Calculated properties

vacuum-separated Hf0.5Zr0.5O2 (111) slab containing 8 cation layers and constructed from the monoclinic structure (space group P21/c), Hf/Zr in alternate layers, double-sided adsorption, 4 H2O per side, cell area 49 Å²
functional: one-shot HSE06 on r2SCAN+rVV10 orbitals and geometries
remark: this method missed its lab check; sensitive to the arrangement of H; the k-mesh can miss a band edge
ionisation energy (from the bulk band edge, face with the higher vacuum level): 7.17 eV
ionisation energy (from the bulk band edge, face with the lower vacuum level): 7.03 eV

freestanding HfO2 membrane with (112) faces and 8 cation layers, derived from the tetragonal P42/nmc polymorph, indices based on a 3.6 × 3.6 × 5.2 Å unit cell, bare surfaces
functional: HSE06 on r2SCAN+rVV10 geometries
remark: not checked against measurements; it may have no barrier to the lower form; only metastable; the k-mesh can miss a band edge
ionisation energy (face with the higher vacuum level): 6.28 eV
ionisation energy (face with the lower vacuum level): 6.25 eV
electron affinity (face with the higher vacuum level): 1.34 eV
electron affinity (face with the lower vacuum level): 1.32 eV
computed band gap (counting any surface states): 4.9 eV

a free-standing (111) film of 5 cation layers cut from monoclinic (P21/c) ZrO2, with 1 × (3 O replaced by 2 N) on each face per 49 Å² cell
functional: r2SCAN+rVV10
remark: not checked against measurements; the k-mesh can miss a band edge
ionisation energy (mean of both faces): 6.30 eV
electron affinity (mean of both faces): 2.31 eV
computed band gap (counting any surface states): 4.0 eV